DFT results

| compound | space group | case | theory | result | measured |
|---|---|---|---|---|---|
| In6NP3Sb2 | P3m1 | - | r2SCAN | density ρ 5.361 g/cm³; average distance from each atom to its closest neighbor 2.519 Å; lattice parameter a 4.211 Å; unit cell dimension c 20.96 Å; mean first-shell distance at the In site 2.606 Å | - |
| GaB3SbAs3 | Ima2 | - | MACE-MPA-0 (machine-learned potential) | K0 90 GPa | - |
| perovskite-type RbNbO3 | Amm2 | - | LDA | calculated min. direct gap 2.420 eV | - |
| Li2PbHfSe4 | Pmm2 | - | PBEsol | distance from Se to its farthest first-shell neighbor 2.879 Å | - |
| TaNbAsP | Imm2 | at 5 gigapascals | LDA | cell volume per atom 16 Å³/atom | - |
| PbS | - | freestanding sheet | revPBE | electron affinity 2.5 eV | - |
| SnLa2TiO6 | R-3 | - | SevenNet-l3i5 (machine-learned potential) | VRH shear modulus G 33.66 GPa; E_Hill 89.84 GPa; elastic stiffness constant C11 189.1 GPa; elastic stiffness constant C12 108.8 GPa; elastic stiffness constant C13 36.97 GPa; elastic stiffness constant C33 121.4 GPa | - |
| In2AlN3 | I-4m2 | - | PBE | VRH shear modulus G 67.79 GPa; E_Hill 175.6 GPa; elastic stiffness constant C11 257.4 GPa; elastic stiffness constant C12 54.26 GPa; elastic stiffness constant C13 117.5 GPa | - |
| AlN | P63/mmc | started as NiAs type | PBEsol | aggregate shear-wave velocity VS 6.804 km s⁻¹; Debye temperature from elastic wave velocities 1093 K | AlN (hexagonal, P63mc): Debye temperature 950 K (from elastic constants, from polycrystalline elastic constants); AlN (wurtzite, P63mc): transverse speed of sound 6333 m/s, or 6.333 km/s |
| Ba2SbI | P3m1 | - | SCAN | cell volume per atom 53 Å³/atom | - |
| MgCd2Se3 | P21 | [010] axis strained uniaxially by +0.5% | r2SCAN | CBM effective mass 0.15 mₑ | - |
| GeSnO4 | Cmmm | - | HSE06 | calculated band gap 2.8 eV | - |